Simulation summary

Pt3Ir2Co5 (space group P3m1)
functional: GGA-PBEsol
heat of formation: 0.1 eV/atom

ordered VPtSe₂.₅Te₁.₅ (space group No. 156)
functional: r2SCAN+D3(BJ)
remark: doubtful: it includes the strain energy of another functional's geometry
heat of formation: -0.5 eV/atom

monoclinic C$_{4}$H$_{9}$PO$_{4}$S (space group Pc, monoclinic)
functional: rVV10
heat of formation: -0.5 eV/atom

orthorhombic SbTaO$_{4}$ (space group Cmc2$_{1}$, orthorhombic)
functional: r²SCAN
heat of formation: -2.4 eV/atom

orthorhombic ordered Mg$_{0.2}$Hg$_{0.8}$Se$_{0.2}$Te$_{0.8}$ (space group Imm2, orthorhombic)
functional: r²SCAN
heat of formation: -0.4 eV/atom

trigonal Ir$_{2}$MoTi$_{3}$ (space group P-3m1, trigonal)
functional: AM05
remark: doubtful: it includes the strain energy of another functional's geometry
heat of formation: -0.8 eV/atom

Cs2TaCl4I2 (space group I4/mmm)
functional: OFR2
remark: doubtful: it includes the strain energy of another functional's geometry
heat of formation: -1.6 eV/atom

Li₂BaSnSTeSe₂ (space group No. 8)
functional: AM05
heat of formation: -1.2 eV/atom

rhombohedral CuSiBiS (space group R3m, rhombohedral)
functional: vdW-DF2
heat of formation: -0.1 eV/atom

tetragonal Al$_{2}$Ba$_{2}$O$_{5}$ (space group P4/mmm, tetragonal)
functional: HSE06
remark: doubtful: two programs disagree under PBEsol
heat of formation: -2.9 eV/atom

orthorhombic CdAg$_{2}$GeSeTe$_{3}$ (space group Aem2, orthorhombic), Cm ordering, 42% unlike pairs
functional: GGA-PBEsol
heat of formation: -0.1 eV/atom

rhombohedral PdCo$_{5}$Fe (space group R3m, rhombohedral)
functional: r²SCAN
remark: doubtful: it includes the strain energy of another functional's geometry
heat of formation: 0.1 eV/atom

hexagonal AsSb (space group P6$_{3}$/mmc, hexagonal)
functional: vdW-DF3-opt1
remark: doubtful: it includes the strain energy of another functional's geometry
heat of formation: 0.1 eV/atom

orthorhombic ZrCuNaS$_{3}$ (space group Cmcm, orthorhombic)
functional: r²SCAN
heat of formation: -1.4 eV/atom

MgPb2ZnS4 (space group I-4)
functional: HSE06
heat of formation: -0.7 eV/atom

hexagonal Mo$_{3}$Se$_{2}$Te$_{4}$ (space group P-6m2, hexagonal)
functional: r²SCAN
remark: doubtful: it includes the strain energy of another functional's geometry
heat of formation: -0.4 eV/atom

rhombohedral WTa$_{7}$ (space group R-3m, rhombohedral)
functional: HSE06
remark: doubtful: it includes the strain energy of another functional's geometry
heat of formation: 0.0 eV/atom

tetragonal MnCd$_{4}$S$_{4}$Se (space group I-4, tetragonal), magnetic ordering: ferromagnetic
functional: N12
remark: doubtful: it includes the strain energy of another functional's geometry
heat of formation: -0.5 eV/atom

C4H6N6Se3 (space group C2/c)
functional: LDA
remark: doubtful: it includes the strain energy of another functional's geometry
heat of formation: -0.1 eV/atom

wurtzite-derived Mg2SbN3 (space group Cmc21)
functional: PBEsol+D3(BJ)
heat of formation: -0.7 eV/atom

orthorhombic PtV$_{5}$C$_{2}$ (space group Immm, orthorhombic)
functional: HSE06
heat of formation: -0.6 eV/atom

Na2PbSiSe4 (space group I-42m)
functional: WC
heat of formation: -0.8 eV/atom

C12H10Cl2CdN2O4 (space group P-1)
functional: LDA
remark: doubtful: it includes the strain energy of another functional's geometry
heat of formation: -0.5 eV/atom

monoclinic Sn$_{2}$HfS$_{2}$Te$_{2}$Se$_{2}$ (space group C2/m, monoclinic)
functional: rev-vdW-DF2
heat of formation: -0.6 eV/atom